NaLiCa2In2F12 (space group P3) | SevenNet-l3i5 (machine-learned potential) | mixing enthalpy with respect to P3 NaCaInF6 and P3 LiCaInF6: 2.549 meV per atom